DFT results

compound	method	remark	result
gas-phase reaction SnH3(tBu) → SnH4 + Me2C=CH2	r2SCAN-D4//PBE0-D3(BJ)	not checked against measurements	activation enthalpy at 298 K (one step) 319.1 kJ/mol
AlCl* and N(CH3)2* formation from Al(N(CH3)2)Cl* on the CoAl(110) surface terminated by aluminum and cobalt	harmonic transition-state theory on rev-vdW-DF2	this method missed its lab check on barriers	log10 of the forward rate constant in s⁻¹ (200 °C) 6.7; log10 of the forward rate constant in s⁻¹ (300 °C) 7.7; log10 of the forward rate constant in s⁻¹ (400 °C) 8.4; log10 of the backward rate constant in s⁻¹ (300 °C, per site at unit coverages) 9.3